C15 Laves phase CeMg2 (Fd-3m): theory against experiment

Band gap. Calculations give 0.00 eV with r²SCAN. Experiment gives 0 eV (MgCu2 type, a metal, no gap).

Density. Calculations give 3.78 g/cm³ with r²SCAN. Measurements give 3.907 g/cm³.